Calculated properties

Q: What does HSE06 ΔSCF on r²SCAN+rVV10 geometries give for a Si atom (in H8NSi3; bonded to 3 H and N; Si-N 1.75 Å) of reacted trisilylamine (split into H8NSi3 (on Si) and H (on Si)) on clean Si(100)-p(2×2) surface with asymmetric dimers (0.85 nm⁻² coverage) (remark: its lab check passed, but had no case like this; other products may be lower)?
A: The silicon 2p3/2 ionisation energy referred to the adsorbate-free surface's vacuum level after calibration against a single measured line is 106.66 eV and the Si 2p3/2 BE shift from the substrate signal is 2.37 eV.

Task: estimate the rev-vdW-DF2 result for Co(CH3CH(CH3)NCHCNCH(CH3)CH3)(iPr-dad) adsorbed on Si-terminated CoSi2(111) (iPr-dad: 1,4-diisopropyl-1,4-diazabutadiene) (remark: close to its periodic image, so may depend on the cell's size).
Answer: sum of net atomic Bader charges over the adsorbate -2.42 e, adsorption-induced work function shift Δφ for a surface area of 1.49 nm² per adsorbate -1.70 eV and highest harmonic vibrational frequency of the adsorbate 3044 cm⁻¹

Q: What does r²SCAN+rVV10 on rescaled PBEsol geometries give for the (3 -1 1) face of NiAl (Pm-3m, cubic) (unreconstructed, vicinal to Al-ended (100), third lowest-energy edge termination in PBEsol at midway chemical potentials, whose least coordinated atom is Al with 4 neighbours, with 1 more Al atom per period than the crystal and its terraces would have) (remark: not checked against measurements; run without spin, though a magnetic state lies lower)?
A: The WF is 4.49 eV.

Q: What does LDA give for tetragonal (P42/nmc) ZrO2 with Y on 12.5% of the cation sites and F on 6.25% of the anion sites (stress-free, one quasi-random Zr28Y4O60F4 cell) (remark: the same calculation in r2SCAN+rVV10 missed its lab check)?
A: The energy relative to the polar orthorhombic Pca2_1 phase is -5.1 meV per formula unit.

Q: What does r2SCAN give for interstitial F in InGaZnO4 (P2/m) (Ga and Zn ordered in rows, charge -1, atom: F with 1 Ga at 1.96 Å, 2 Zn at 2.02 Å and 6 O at 2.35 to 2.43 Å, part of the defect)?
A: The ground-state q$_{Bader}$(F) is -0.80 e.

Task: estimate the HSE06 on r²SCAN geometries result for SiGe (F-43m) with P replacing 3.12% of the Si atoms (7.3×10²⁰ cm⁻³) (ordered alloy, periodically repeated neutral dopants, lattice constants fixed at the undoped r2SCAN values, no SOC) (remark: not checked against measurements).
Answer: Fermi level position above the CBM 0.223 eV

Q: What does B2GP-PLYP-D3(BJ)//ωB97X-D3(BJ) give for the gas-phase dissociative ionization e⁻ + MoCl5(NHMe) → MoCl4(NHMe)⁺ + Cl + 2 e⁻ (remark: not checked against measurements)?
A: The thermochemical reaction threshold ΔE(0 K) is 9.99 eV.

Task: estimate the harmonic transition-state theory on rev-vdW-DF2 result for the dissociation of adsorbed CH$_{3}$CH$_{2}$C into adsorbed CH$_{3}$CHC and H on Rh(211) (remark: this method missed its lab check on barriers).
Answer: log10 k$_{fwd}$ (s⁻¹) at 200 °C 7.7, log10 k$_{fwd}$ (s⁻¹) at 300 °C 8.5, log10 k$_{fwd}$ (s⁻¹) at 400 °C 9.2 and lg(k$_{rev}$/s⁻¹) at 300 °C, site-normalised, unit coverages 6.3

Q: What does PBEsol (partly with r²SCAN force constants) + T-matrix and Boltzmann transport give for a Li interstitial defect in zinc-blende InAs (F-43m, cubic) (q = +1, n$_{def}$ = 1 × 10²⁰ cm⁻³, no scattering by free carriers) (remark: the same calculation in r2SCAN missed its lab check on dopants that give free carriers; the defect's scattering is probably a little low; the host's gap nearly or wholly closes in this functional)?
A: The suppression of the phonon thermal conductivity at 300 K is 19 % and the extra thermal resistivity at T = 300 K is 12 m K/kW.

Q: What does scalar-relativistic r²SCAN give for an isolated pair of neutral Be and C atoms (lowest electronic state found, classical scattering by the repulsive part of the potential, Be striking C at rest, by laboratory energy) (remark: not checked against measurements)?
A: The nuclear contribution to the stopping cross section at 175 eV is 77.5 eV Å², the nuclear contribution to the stopping cross section at 525 eV is 98.7 eV Å², the nuclear contribution to the stopping cross section at 1750 eV is 111 eV Å² and the nuclear contribution to the stopping cross section at 5251 eV is 93.8 eV Å².

Q: What does DD-PBE0 on HSE06 geometries give for a substitutional Cr impurity at the Hf site in monoclinic HfO$_{2}$ (P2$_{1}$/c, monoclinic) (charge 0, spin 1, about C1 symmetry, nucleus: Cr with 6 O at 1.80 to 2.28 Å, part of the defect and with the most spin)?
A: The net unpaired spin inside the atomic Voronoi polyhedron is 2.056 electrons.

Q: What does B2GP-PLYP-D3(BJ)//ωB97X-D3(BJ) give for the gas-phase dissociative ionization e⁻ + Mo(MeCp)(CO) → Mo(CO) + MeCp⁺ + 2 e⁻ (remark: not checked against measurements; a ground state's spin is unsure; spin-contaminated)?
A: The thermochemical reaction threshold ΔE(0 K) is 12.43 eV.

Q: What does LC-ωPBE-D3(BJ)/SMD//B3LYP-D4 with no outer waters give for the aqueous-phase ligand substitution [Zn(H$_{2}$O)$_{6}$]²⁺ + C$_{3}$H$_{3}$N$_{2}$⁻ → [Zn(C$_{3}$H$_{4}$N$_{2}$)(OH)(H$_{2}$O)$_{3}$]⁺ + 2 H$_{2}$O (ligand, in any protonation state: pyrazole) (remark: the same calculation in ωB97M-V/SMD missed its lab check; the method's mean absolute error on like measurements is 8.8 log units)?
A: The log stability constant (log₁₀ K) at 25 °C is 16.6.

Q: What does r²SCAN on r²SCAN+rVV10 geometries give for an N atom (in C7H12HfNO; bonded to 2 C and Hf) of the adsorbed product of the step O-Hf(C5H5)(NMe2)2* + H2O → O-Hf(C5H5)(NMe2)(OH)* + HNMe2 (earlier: HfCp(NMe2)3 binds at O-H and loses NMe2 as HNMe2) on α-cristobalite SiO2(101) with 4.9 single silanols per nm² (coverage 0.61 per nm²) (remark: the product may have lower forms)?
A: The ground-state partial charge on N from Bader analysis is -1.30 e, the atoms-in-molecules (AIM) charge on N with the core vacancy present and its charge counted is -1.21 e and the increase in the adsorbate's Bader electron population with the core hole (an overestimate of the charge transfer) is 0.11.

Task: estimate the transition-state theory on optB88-vdW//r²SCAN+rVV10 result for the reaction SiH3(NSi2H6) → SiH2(NSi2H6)* + H* at a full inhibitor layer of aniline (bound by aniline → C6H6N* + ½ H2; 2.0 per nm²) on W (110), bare (lateral cell area 1.48 nm², under 10 Pa of gas) (remark: not checked against measurements; from a constrained structure, not a true saddle; with estimated vibrations).
Answer: log10 of the probability of reaction per gas-surface collision at 250 °C 0.0

Task: estimate the HSE06-D3(BJ) on r²SCAN+rVV10 geometries result for an antiparallel bilayer of WS2 on MoS2 sliding from AbA BaB to AbA CbC stacking (sites lettered from the bottom, anions in capitals, strained to a common lattice) (remark: not checked against measurements).
Answer: change in the vacuum-to-vacuum electric potential difference, top minus bottom -1.8 mV and 2D ferroelectric polarization (half the magnitude of the out-of-plane dipole change per area on switching) 0.008 pC/m

Task: estimate the rev-vdW-DF2 with spin-orbit coupling result for monolayer H-MoSTe (S-Mo-Te from bottom to top) on monolayer MoSe$_{2}$ with AbA CaC stacking (atomic planes listed from the bottom, A/B/C for anions, layers strained to share one in-plane unit cell) (remark: not checked against measurements).
Answer: calculated electronic band gap 0.34 eV

Task: estimate the rev-vdW-DF2 result for adsorbed Ru(CO)$_{2}$ on Ru(10-11).
Answer: sum of net atomic Bader charges over the adsorbate -0.93 e, adsorption-induced work function shift Δφ for a surface area of 0.93 nm² per adsorbate 0.07 eV and highest harmonic vibrational frequency of the adsorbate 1436 cm⁻¹

Task: estimate the r2SCAN result for heavily doped Si (Fd-3m) with Te substituting for 1.85% of the host atoms (9.2×10²⁰ cm⁻³) (periodically repeated neutral dopants, lattice constants fixed at the undoped r2SCAN values, no SOC) (remark: not checked against measurements).
Answer: rigid-band Fermi level above the CBM of the pristine host at the same electron density 0.384 eV and electronic density of states at E$_{F}$ from the undoped band structure, rigidly filled with the same number of conduction electrons 8.4e+21 per eV per cm³

Q: What does DD-r²SCAN give for a defect pair of a substitutional C impurity at the N site and a H interstitial defect in wurtzite AlN (P6$_{3}$mc, hexagonal) (minimum-energy configuration at every charge state) (remark: not checked against measurements)?
A: The V$_{rel}$ (q = +1, E$_{F}$ = VBM) is 5.7 Å³, the relaxation volume at charge +1, Fermi level at the bottom of the conduction band is 12.7 Å³, the formation energy shift per percent of tensile biaxial (001) strain, q = +1, at E$_{F}$ = E$_{V}$ is -62 meV/%, the dE_f/dε for uniaxial stress ∥ [100] (ε > 0 in tension, q = +1, E$_{F}$ = E$_{VBM}$, min. over orientations) is -57 meV/% and the upper limit over orientations of the formation energy vs. tensile strain slope, uniaxial stress along [100], charge +1, Fermi energy at the valence band edge is -5 meV/%.

Task: estimate the rev-vdW-DF2 result for OSiO adsorbed on Al/Ir-terminated IrAl(110).
Answer: sum of net atomic Bader charges over the adsorbate -0.82 e, adsorption-induced work function shift Δφ for a surface area of 1.02 nm² per adsorbate 0.49 eV and highest harmonic vibrational frequency of the adsorbate 984 cm⁻¹

Task: estimate the one-shot HSE06 on r²SCAN+rVV10 orbitals and geometries result for a freestanding anatase-phase (I41/amd) TiO$_{2}$ nanosheet with (112) faces and 6 cation layers (after adsorption of 3 H$_{2}$O per 29 Å² on each of the two surfaces) (remark: not checked against measurements; some molecules are loosely bound and turn easily; sensitive to the arrangement of H; one-shot gaps come out too wide in this compound; the k-mesh can miss a band edge).
Answer: mean electron affinity of the two faces 3.55 eV and calculated electronic band gap (counting any surface states) 4.22 eV

Q: What does RPBE//rev-vdW-DF2 give for MoH(ads) + H(ads) → Mo(ads) + H$_{2}$(ads) on Si-terminated Mo$_{3}$Si(110) (remark: this method puts whole depositions too far uphill)?
A: The reaction energy E$_{rxn}$, non-interacting separate adsorbates is 0.06 eV.

Q: What does RPBE on rescaled r²SCAN geometries give for mode I cleavage on (0001) in Ti (P6$_{3}$/mmc, hexagonal) (split where the atomic layer spacing is 2.32 Å) (remark: not checked against measurements; in r2SCAN the structure is unstable, or nearly so, even before it's strained)?
A: The relaxed W$_{sep}$ (1×1 cell, total for the two surfaces) is 3.61 J/m^2, the unrelaxed work of separation (both surfaces combined) is 3.75 J/m^2 and the critical stress σ$_{c}$ for rigid cleavage, estimated at the r²SCAN peak-stress opening is 20.2 GPa.

Q: What does r²SCAN molecular dynamics give for the Si primary knock-on atom (PKA) in Si$_{3}$N$_{4}$ (β-Si$_{3}$N$_{4}$ type, PKA coordinated by 4 N, 182-atom supercell, 0 K, recoil direction about 3° from [-1010] and 55° from the direction to a bonded neighbor, impact parameter 0.9 Å with the N atom 3.2 Å ahead) (remark: not checked against measurements)?
A: The minimum recoil energy to leave any persistent lattice defect is 70.8 eV and the E$_{d}$ (Frenkel defect, not necessarily of the primary knock-on atom) is 70.8 eV.

Q: What does rev-vdW-DF2 give for an adlayer of atomic N on N-terminated ε-TaN(10-11) (slab cell with a surface area of 1.12 nm²) (remark: the surface itself rearranges)?
A: The work function at a coverage of 7.1 per nm² is 5.77 eV, the adsorbate Bader charge, averaged over the adlayer, at 7.1 adsorbates/nm² is -1.26 e, the work function at a coverage of 10.7 per nm² is 5.72 eV and the adsorbate Bader charge, averaged over the adlayer, at 10.7 adsorbates/nm² is -1.10 e.

Task: estimate the RPBE//r²SCAN+rVV10 result for the reaction SiH2(g) + H* → SiH3* (insertion in a surface bond) at a surface Si atom on H-covered Si(001)-2×1, with one P atom just under the site (2.36 nm² cell) (remark: not checked against measurements; a structure isn't fully relaxed).
Answer: product energy referenced to the separated reactants -2.41 eV

Task: estimate the transition-state theory on ωB97M-V//r²SCAN+rVV10 result for MoO2Cl2 adsorbed on a full inhibitor layer of hexafluoroacetylacetone (enol) (bound by Hhfac + OH* → C5HO2F6* + H2O; 2.7 per nm²), less one molecule per cell, on amorphous Al$_{2}$O$_{3}$ surface with an OH density of 7.2 nm⁻² (in-plane cell area 1.11 nm²) (remark: not checked against measurements; one patch of a glass that a learned potential made; the slab has a lower form; with estimated vibrations).
Answer: log10 of the molecular desorption rate constant in s⁻¹ at 250 °C 12.6

Task: estimate the LAK on r²SCAN geometries result for a Zn atom (bonded to 4 O; 2.78 Å from the defect) at an O vacancy (charge +2; the missing O was bonded to 1 In, 1 Ga and 2 Zn; nearest metals Zn at 2.0 Å, Ga at 2.1 Å, In at 2.3 Å, Zn at 2.8 Å and Zn at 3.0 Å) in a-In–Ga–Zn–O with cation ratio In:Ga:Zn = 5:1:6 (remark: such values missed their lab check; a learned potential made the glass).
Answer: C_Q(⁶⁷Zn) 22.8 MHz

Q: What does PBEsol give for the band of the umbrella of CH3 bonded to N (3 modes per cell) at the reacting site after the step Ge-H* + Hf(NEtMe)4 → Ge-Hf(NEtMe)3* + HNEtMe on Ge(100)-(2×1):H with one H bonded to each Ge of every dimer (1.3 nm² per periodic cell) (remark: not checked against measurements; the product may have lower forms)?
A: The per-cell infrared absorption intensity for light polarized normal to the surface is 4.7 km/mol.

Task: estimate the r²SCAN+rVV10//rev-vdW-DF2 result for the reaction Co(tmeda)Cl2* + H* → Co(tmeda)Cl* + HCl* on Co/Si-terminated CoSi(100) (tmeda: tetramethylethylenediamine) (remark: this method puts whole depositions too far uphill; the energy of spin polarization is rev-vdW-DF2's; the slab's lower magnetic state isn't used).
Answer: reaction energy E$_{rxn}$, non-interacting separate adsorbates 1.24 eV

Q: What does PBEsol give for ZrO$_{2}$ with the monoclinic P21/c structure and dual cation substitution by Lu (12.5%) and Ta (12.5%) (zero stress, one Zr$_{24}$Lu$_{4}$Ta$_{4}$O$_{64}$ special quasirandom structure (SQS))?
A: The ε$_{r}$^S (static, mean) is 20.9, the smallest principal component of the clamped static dielectric tensor is 16.9, the middle eigenvalue of the static dielectric tensor at fixed strain is 21.9 and the largest principal static dielectric constant at fixed strain is 24.0.